DFT results

## Ti2Fe2Co2AlGa (#115)
HSE results
ΔEf: -0.29 eV/atom

## As4Te5 (#11), under 0.5 GPa pressure
HSE06+D3 results
atomic volume: 32.0 Å³ per atom